Calculated properties

V2W [Fd-3m], using the TaV2 cell parameters by r2SCAN => N(E) within ~0.2 eV of EF 0.519 states/eV per atom
CuNi2Ru [P-6m2], (11-20) plane strained biaxially by +0.5% by r2SCAN => N(E) within ~0.2 eV of EF 0.987 states/eV per atom, average vF 3.459 10⁵ m/s, strain energy Es 0.728 meV per atom, average in-plane stress (tensile positive) 1.930 GPa